Simulation summary

r2SCAN+rVV10 predicts that the reaction O-H* + O-TiF3* → (O)2TiF2* + HF (later ligand exchange; following O-H* + TiF4 → O-TiF3* + HF; the grafted Ti is bonded to one O and one OH of the surface) on hydroxylated anatase TiO2(001), with 4.7 terminal OH per nm² (1.28 nm² cell) has a d(H–F) at the TS (bond formed) of 1.13 Å, a transition-state interatomic distance of the O–H bond broken in the reaction of 1.24 Å, a transition-state interatomic distance of the Ti–F bond broken in the reaction of 2.07 Å and a lower bound on the imaginary frequency of the transition state of 644 1/cm.